DFT results

Q: What does PBE0-D3(BJ)//ωB97X-D3(BJ) give for gaseous S3 (name: trisulfur) (remark: this method's mean absolute error is over its lab check's limit)?
A: The adiabatic EA is 2.53 eV.

Q: What does PBE0-D3(BJ)//ωB97X-D3(BJ) give for gaseous OF (name: oxygen monofluoride) (remark: this method's mean absolute error is over its lab check's limit)?
A: The adiabatic EA is 1.99 eV.

Q: What does PBE0-D3(BJ)//ωB97X-D3(BJ) give for gaseous AuF2 (name: gold difluoride) (remark: not checked against measurements; includes a large, rough spin-orbit shift)?
A: The adiabatic EA is 4.06 eV.

Q: What does PBE0-D3(BJ)//ωB97X-D3(BJ) give for gaseous CF3CF=CH2 (name: 2,3,3,3-tetrafluoropropene) (remark: this method's mean absolute error is over its lab check's limit; the ion is at best metastable)?
A: The adiabatic EA is -0.34 eV.